* uncovered (111) face of Y$_2$O$_3$ in its bixbyite form, F atom (in C5HF6O2; bonded to C, and to Y of the surface) of reacted hexafluoroacetylacetone (enol) (split into C5HF6O2 (on Y) and H (on O)), coverage 0.52 per nm²: r²SCAN+rVV10 (remark: other products may be lower) length of the F–C bond 1.38 Å, length of the F-Y bond to the substrate 2.71 Å, height relative to the topmost heavy atom of the surface before adsorption 1.4 Å
* Si(111) surface with each outermost Si atom capped by one H atom, F atom (in C2H2F3O2; bonded to C; one of 3 alike) of reacted CF3COOH (turned into C2H2F3O2 (with H from the slab, on Si)), coverage 0.87 per nm²: r²SCAN+rVV10 (remark: other products may be lower) length of the F–C bond 1.34 Å, height relative to the topmost heavy atom of the surface before adsorption 3.5 Å